## KSr3Cd2Ga3Ge18 [R3]
r2SCAN+rVV10 results
net magnetic moment: 0.00 μB/atom

## Zn₃Ag [P6₃/mmc, No. 194]
r2SCAN results
root-mean-square Fermi velocity: 14.66 10⁵ m/s
plasma frequency along a: 8.84 eV
plasma frequency along b: 8.84 eV
plasma frequency along c: 8.86 eV

## InWTi₂Sc₂ [P4/mmm, No. 123]
PBEsol results
volume: 19.0 Å³/atom

## Y₂Ca₃Te₃Se₂ [R3m, No. 160]
r2SCAN+rVV10 results
formation energy: -1.95 eV/atom